ScIrPt2 (space group P4/mmm); DFT-r2SCAN; Sc 3d contribution to N(EF) in states per eV per Sc atom: 0.33; Ir 5d contribution to N(EF) in states per eV per Ir atom: 0.77; Pt 5d contribution to N(EF) in states per eV per Pt atom: 0.50
RbMgScSe3 (space group P21/m); r2SCAN+rVV10; enthalpy of formation: -1.7 eV per atom